First-principles data

NbV2CN2 in Pm
functional: DFT-r2SCAN
average distance from the V site to its first coordination shell: 2.018 Å

PbVCSn in P3m1, on the lattice of PbSiCSn
functional: DFT-PBE
remark: doubtful
average distance from the V site to its first coordination shell: 1.847 Å